Calculated properties

trigonal Sn2Hf4C3 (space group No. 164) | DFT (r2SCAN) | crystallographic density Dx 11.36 g/cc | energy above the convex hull of competing phases 65 meV/atom | cohesive energy Ec 6.93 eV atom⁻¹ | D(EF) 0.22 per eV per atom
tetragonal Fe42WGe13As2 (space group No. 107) | DFT (r2SCAN) | crystallographic density Dx 8.35 g/cc | energy above the convex hull of competing phases 27 meV/atom | cohesive energy Ec 4.53 eV atom⁻¹ | D(EF) 0.40 per eV per atom
tetragonal Al4W24BaGe2B24 (space group No. 111) | DFT (r2SCAN) | crystallographic density Dx 13.06 g/cc | energy above the convex hull of competing phases 21 meV/atom | cohesive energy Ec 6.98 eV atom⁻¹ | D(EF) 0.27 per eV per atom
rhombohedral In2Ti7B12 (space group No. 166) | DFT (r2SCAN) | crystallographic density Dx 5.36 g/cc | energy above the convex hull of competing phases 26 meV/atom | cohesive energy Ec 6.30 eV atom⁻¹ | D(EF) 0.22 per eV per atom